Computed values

MS-PBEl predicts that a (110)-oriented tetragonal Mg2PdBi surface (No. 123) (4.6 Å slab) has a density of states within about 0.2 eV of the Fermi level of 0.345 states/eV per atom.

DFT-PBEsol gives a (010) slab of TiRh2 (ca. 12 Å thick) a density of states within about 0.2 eV of the Fermi level of 0.842 states/eV per atom.

HSEsol gives ScPd (Cmcm) a density of states within about 0.2 eV of the Fermi level of 0.547 states/eV per atom and a mean Fermi velocity of 5.109 10⁵ m/s.

DFT-HSE06 gives a (001) slab of YFe4Sn6 (roughly 9 angstroms thick, using the ordered phase's crystallographic axes, outermost tin atoms replaced by silicon) a density of states within about 0.2 eV of the Fermi level of 0.280 states/eV per atom, a spin polarisation near the Fermi level of 14.82 % and a largest spin moment on one atom of 2.783 μB.

DFT-HSE06 predicts that Ni2SeTe2 (P-1) has a density of states within about 0.2 eV of the Fermi level of 0.424 states/eV per atom.

EV93 predicts that a (110) film of Y4RuCu3 (about 7 Å thick, with Zn for the outermost Cu) (remark: doubtful) has a density of states within about 0.2 eV of the Fermi level of 0.992 states/eV per atom.

DFT-r2SCAN predicts that a (010) slab of TiMo3 (slab thickness ca. 9 Å, Miller indices {110} in the underlying cubic lattice, Ta substitution at the outermost Ti positions) has a density of states within about 0.2 eV of the Fermi level of 0.728 states/eV per atom.

DFT-PBEsol predicts that a (010)-oriented monoclinic Ag4Al3 surface (No. 8) (4.4 Å slab) has a density of states within about 0.2 eV of the Fermi level of 0.443 states/eV per atom.

DFT-HSE06 gives a (10-11) film of Nb6Ni7 (about 8 Å thick) a density of states within about 0.2 eV of the Fermi level of 0.755 states/eV per atom.

optB88-vdW predicts that MgPtPdAl (F-43m) has a density of states within about 0.2 eV of the Fermi level of 0.363 states/eV per atom and a mean Fermi velocity of 9.076 10⁵ m/s.

DFT-PBEsol predicts that a (10-10)-oriented hexagonal Y3PtAl3Ge2 surface (No. 189) (6.0 Å slab) has a density of states within about 0.2 eV of the Fermi level of 0.341 states/eV per atom.

r2SCAN+D4 predicts that a (11-20)-oriented trigonal InAuSb2 surface (No. 156) (4.3 Å slab) has a density of states within about 0.2 eV of the Fermi level of 0.725 states/eV per atom.

HISS predicts that a (001)-oriented tetragonal YZr4N4 surface (No. 87) (9.1 Å slab) has a density of states within about 0.2 eV of the Fermi level of 0.407 states/eV per atom.

TM predicts that a (11-20)-oriented rhombohedral NaZrS2 surface (No. 166) (9.1 Å slab) has a density of states within about 0.2 eV of the Fermi level of 0.259 states/eV per atom.

DFT-r2SCAN gives a (010)-oriented orthorhombic Hf2TiMoN2 surface (No. 38) (3.7 Å slab) a density of states within about 0.2 eV of the Fermi level of 0.938 states/eV per atom.

DFT (LDA) gives a (001) slab of TiCoGa2 (~9 Å thick, indexed on the ordered crystal's axes) a density of states within about 0.2 eV of the Fermi level of 0.489 states/eV per atom.

DFT-HSE06 predicts that tetragonal Rh2ZnGe (No. 123) has a density of states within about 0.2 eV of the Fermi level of 0.292 states/eV per atom and a mean Fermi velocity of 5.537 10⁵ m/s.

DFT-HSE06 gives TiVWMn (F-43m) a density of states within about 0.2 eV of the Fermi level of 0.986 states/eV per atom and a mean Fermi velocity of 4.286 10⁵ m/s.

DFT-r2SCAN gives SrMnPdAs2 (I-4m2) a density of states within about 0.2 eV of the Fermi level of 0.436 states/eV per atom, a spin polarisation near the Fermi level of -14.88 %, a shear modulus (Hill average) of 25.99 GPa, a Young's modulus (Hill average) of 68.40 GPa, an elastic constant C11 of 126.2 GPa and an elastic constant C12 of 32.35 GPa.

PBEsol+SOC predicts that a (11-20)-oriented hexagonal CoNi surface (No. 187) (3.7 Å slab) has a density of states within about 0.2 eV of the Fermi level of 1.783 states/eV per atom, a largest spin moment on one atom of 1.925 μB and a largest orbital moment on one atom, in size of 0.100 μB.

DFT-r2SCAN predicts that a (100)-oriented monoclinic Ca2Ni2Ga3 surface (No. 12) (8.9 Å slab) has a density of states within about 0.2 eV of the Fermi level of 0.624 states/eV per atom.

DFT-HSE06 gives the (11-20) surface of Mg4Pt2InAl (P-6m2) (4.5 Å film) a density of states within about 0.2 eV of the Fermi level of 0.546 states/eV per atom.

DFT-r2SCAN predicts that a (110) slab of TiTaMnIr (around 9 angstroms thick, outermost iridium swapped out for palladium) has a density of states within about 0.2 eV of the Fermi level of 0.584 states/eV per atom.

HSEsol+SOC gives a (10-10) film of Hf2AlB6 (about 9 Å thick ({11-20} on the underlying hexagonal axes), with Zr for the outermost Hf) (remark: doubtful) a density of states within about 0.2 eV of the Fermi level of 0.267 states/eV per atom.

DFT-PBEsol predicts that a (10-10) film of MoVC2 (about 10 Å thick, with Si for the outermost C) has a density of states within about 0.2 eV of the Fermi level of 0.873 states/eV per atom.

DFT-PBEsol gives a (100) slab of BaZn2InSn (roughly 9 angstroms thick, using the ordered phase's crystallographic axes, outermost indium atoms replaced by gallium) a density of states within about 0.2 eV of the Fermi level of 0.381 states/eV per atom.

DFT-PBEsol predicts that the (100) surface of NiCu5 (C2/m) (3.8 Å film) has a density of states within about 0.2 eV of the Fermi level of 0.494 states/eV per atom.

WC gives a (100)-oriented tetragonal LaCuNiGe2 surface (No. 119) (6.3 Å slab) (remark: doubtful) a density of states within about 0.2 eV of the Fermi level of 0.682 states/eV per atom.

r2SCAN+rVV10 gives a (010)-oriented orthorhombic YNiAl3 surface (No. 62) (8.0 Å slab) a density of states within about 0.2 eV of the Fermi level of 0.516 states/eV per atom.

AM05 predicts that tetragonal WCu4Al3 (No. 123) has a density of states within about 0.2 eV of the Fermi level of 0.246 states/eV per atom.

DFT-r2SCAN predicts that a (100)-oriented tetragonal BaIr2Sn2 surface (No. 129) (6.8 Å slab) has a density of states within about 0.2 eV of the Fermi level of 0.478 states/eV per atom.

DFT-HSE06 gives ScRu2Ga2 (P4/mbm) a density of states within about 0.2 eV of the Fermi level of 0.257 states/eV per atom.